otherwise H-covered (11-20) surface of 4H-SiC, reaction SiH2Cl2(g) → SiHCl2* + H* (dissociative adsorption; SiHCl2 goes to the C atom and H to the Si atom) at two bonded surface atoms (bare Si and bare C), periodic surface cell, 1.07 nm²; r2SCAN+rVV10; transition-state interatomic distance of the Si–C bond made in the reaction: 2.80 angstrom; transition-state interatomic distance of the H–Si bond made in the reaction: 1.77 angstrom; TS bond length of the Si–H bond that is cleaved: 1.57 angstrom; lower bound on the imaginary vibrational wavenumber of the transition state: 122 cm-1
F/α-cristobalite SiO2(101) at a coverage of 4.9 nm⁻², etch step (*O)3SiF + CF2(g) → (*O)2SiF-CF2-*O (CF2 inserting into the Si-O back bond), supercell cross-section 1.63 nm²; r2SCAN+rVV10; Si-C distance at the transition state (a bond that the reaction forms): 1.92 Å; O-C distance at the transition state (a bond that the reaction forms): 1.70 Å; scissile Si–O bond length in the transition structure: 1.83 angstrom; ν_imag(TS) (lower bound): 200 cm-1